Within DFT (r2SCAN), in-plane migration of the substitutional S plus Rh-site vacancy pair along the Σ3 (111)[1$\bar{1}$0] symmetric tilt boundary of RhAl with the CsCl structure (remark: not checked against measurements) is found to have a segregation energy from the same defect in bulk RhAl (negative if bound) of -1.80 eV.